Calculations on a free-standing (110) slab of tetragonal (P42/nmc) ZrO2 with 6 cation layers (hkl in the 3.6 × 3.6 × 5.2 Å cell setting, 1 HF/26 Å² adsorbed on each face) with one-shot HSE06 on r²SCAN+rVV10 orbitals and geometries (remark: not checked against measurements; it may have no barrier to the lower form; only metastable) yield a surface energy per unit area (mean of both faces, relative to the crystal and free HF at 0 K) of 0.5 J/m2, an energy above the monoclinic bulk (space group P21/c), with HF referenced to the free molecule at 0 K of 232.6 meV per cation and a binding energy per adsorbed HF relative to the pristine film (negative for favorable binding) of -2.131 eV. With one-shot HSE06 on r²SCAN+rVV10 orbitals and geometries, we obtain for a free-standing (110) slab of tetragonal (P42/nmc) Hf0.5Zr0.5O2 with 6 cation layers (3.6 × 3.6 × 5.2 Å cell setting, Hf/Zr ordered in alternate layers, 2 O removed per 26 Å² of each surface and 2 F added per atom removed) (remark: not checked against measurements; it may have no barrier to the lower form; only metastable) a surface energy per unit area (mean of both faces, relative to the crystal and free HF and H2O at 0 K) of -1.4 J/m2, a relative energy (references: monoclinic P21/c bulk, free HF and free H2O, 0 K) of -245.7 meV per cation, a ΔE per O → 2 F exchange vs. the bare slab (HF in, H2O out, negative if favorable) of -2.599 eV and a ΔIP vs. bare film (bulk VBM reference, mean of both surfaces) of 0.16 eV. Calculations on a free-standing (101) film of 5 cation layers cut from monoclinic (P21/c) HfO2 (bare) with r²SCAN on r²SCAN+rVV10 geometries (remark: not checked against measurements) yield a surface energy per unit area (mean of both faces) of 1.8 J/m2, a total energy relative to the bulk m-phase (P21/c) of 937.3 meV per cation and an absolute difference in E_vac between the top and bottom surfaces of 0.73 eV. With one-shot HSE06 on r²SCAN+rVV10 orbitals and geometries, we obtain for the 6-cation-layer brookite TiO2(001) slab in vacuum (hkl in the 9.2 × 5.4 × 5.1 Å cell setting, 5 HF/50 Å² adsorbed on each face) (remark: not checked against measurements) a surface energy per unit area (mean of both faces, relative to the crystal and free HF at 0 K) of -1.0 J/m2 and a binding energy per adsorbed HF relative to the pristine film (negative for favorable binding) of -1.222 eV.